We ran r2SCAN+rVV10 on a surface O atom (bonded to H and Zr, and to C of the adsorbate; donating an H bond to O; 0.5 Å above the adsorbate-free surface's top heavy atom) beside intact adsorbed acetone on hydroxylated monoclinic ZrO₂ (1̄11) facet with 4.5 μ-OH groups per nm² (coverage 0.75 × 10¹⁴ cm⁻²) (remark: a bond of the surface opens) and found that its O-H bond distance is 0.98 Å, its O-Zr bond distance is 2.37 Å, its interatomic distance of the O-C bond (substrate to adsorbate) is 1.48 Å and its r(H···O) as hydrogen-bond donor is 1.91 Å.

We ran r2SCAN+rVV10 on a surface O atom (bonded to H and Si, and to Zr of the adsorbate; donating an H bond to O; 0.1 Å above the adsorbate-free surface's top heavy atom) beside the adsorbed product of the step O-Zr(NMe2)3* + O3 → O-Zr(NMe2)2(NMeCH2-OOOH)* (earlier: Zr(NMe2)4 binds at O-H and loses NMe2 as HNMe2) on hydroxylated α-cristobalite SiO₂(101) (single silanols, 4.9 OH/nm²) (coverage 0.61 × 10¹⁴ cm⁻²) (remark: the product may have lower forms) and found that its O-H bond distance is 0.99 Å, its O-Si bond distance is 1.64 Å, its interatomic distance of the O-Zr bond (substrate to adsorbate) is 2.47 Å and its r(H···O) as hydrogen-bond donor is 1.70 Å.

When an O atom (bonded to H and C; donating an H bond to F) of intact adsorbed acetic acid on am-HfO₂ with a surface F concentration of 6.7 at./nm² (coverage 0.84 × 10¹⁴ cm⁻²) is calculated with r2SCAN+rVV10 (remark: one small patch, and a learned potential made the glass; the surface is metastable, as it has a lower form; at best metastable, as a reacted form is lower; a bond of the surface opens), the O-H bond distance is 1.00 Å, the O-C bond distance is 1.30 Å, the r(H···F) as hydrogen-bond donor is 1.56 Å and the z coordinate relative to the highest non-hydrogen atom of the slab without adsorbate is 0.6 Å.